Computed values

At the a learned potential (on structures that it relaxed and DFT didn't) level, CaNb₃O₆ [Immm, No. 71] (ion: Cu, by: interstitial, directions: 1) shows a lowest barrier to long-range interstitial Cu migration from a machine-learned interatomic potential of 2.999 eV.
At the a learned potential (on structures that it relaxed and DFT didn't) level, BaLa₂O₄ [Pnma, No. 62] (ion: Cu, by: interstitial, directions: 1) shows a lowest barrier to long-range interstitial Cu migration from a machine-learned interatomic potential of 1.165 eV.
According to a learned potential (on structures that it relaxed and DFT didn't), normal spinel manganese gallate (ion: Cu, by: interstitial, directions: 1) has a lowest barrier to long-range interstitial Cu migration from a machine-learned interatomic potential of 0.407 eV.
At the a learned potential (on structures that it relaxed and DFT didn't) level, MgIn2O4 [Imma] (ion: Cu, by: interstitial, directions: 1) shows a lowest barrier to long-range interstitial Cu migration from a machine-learned interatomic potential of 0.502 eV.
At the a learned potential (on structures that it relaxed and DFT didn't) level, Fe₃BO₆ [Pnma, No. 62] (ion: Cu, by: interstitial, directions: 1) shows a lowest barrier to long-range interstitial Cu migration from a machine-learned interatomic potential of 1.092 eV.
According to a learned potential (on structures that it relaxed and DFT didn't), CaTeO₄ (calcium tellurate) [Pbcn, No. 60] (ion: Cu, by: interstitial, directions: 1) has a lowest barrier to long-range interstitial Cu migration from a machine-learned interatomic potential of 0.961 eV.
At the a learned potential (on structures that it relaxed and DFT didn't) level, Gd2WO6 [P212121] (ion: Cu, by: interstitial, directions: 1) shows a lowest barrier to long-range interstitial Cu migration from a machine-learned interatomic potential of 1.506 eV.
According to a learned potential (on structures that it relaxed and DFT didn't), CdO [Fm-3m] (ion: Cu, by: interstitial, directions: 1) has a lowest barrier to long-range interstitial Cu migration from a machine-learned interatomic potential of 0.15 eV.